one-shot HSE06 on r2SCAN+rVV10 orbitals and geometries predicts that an isolated slab with 8 metal-atom layers built from bulk P42/nmc ZrO<sub>2</sub> in the (112) orientation (indexed on a 3.6 × 3.6 × 5.2 Å cell, with 2 × (O replaced by 2 F) on each face per 37 Å² cell) (remark: not checked against measurements; the k-mesh can miss a band edge) has an electron affinity (from the bulk band edge, mean of both faces) of 4.38 eV.

one-shot HSE06 on r2SCAN+rVV10 orbitals and geometries predicts that an unsupported (101) nanosheet comprising 6 cationic layers of orthorhombic Pca21-Hf<sub>0.5</sub>Zr<sub>0.5</sub>O<sub>2</sub> (polar axis c, Hf and Zr in alternate planes, bare) (remark: not checked against measurements; the k-mesh can miss a band edge) has an electron affinity (from the bulk band edge, polarization's positive face) of 1.58 eV and an electron affinity (from the bulk band edge, polarization's negative face) of 2.48 eV.

HSE06 on r2SCAN+rVV10 geometries predicts that a freestanding (100)-oriented film of TiO<sub>2</sub> in the α-PbO<sub>2</sub> structure (Pbcn, 4 cation layers thick) (indexed on a 4.5 × 5.5 × 4.9 Å cell, bare) (remark: not checked against measurements; the k-mesh can miss a band edge) has an electron affinity (from the bulk band edge, mean of both faces) of 4.73 eV.

HSE06 on r2SCAN+rVV10 geometries gives an unsupported (001) nanosheet comprising 3 cationic layers of orthorhombic Pca21-HfO<sub>2</sub> (polar axis c, with 1 × (OH⁻ added on the positive face and H⁺ added on the negative face) per 26 Å² cell) (remark: not checked against measurements; sensitive to the arrangement of H; the k-mesh can miss a band edge) an electron affinity (from the bulk band edge, polarization's positive face) of 1.53 eV and an electron affinity (from the bulk band edge, polarization's negative face) of 1.79 eV.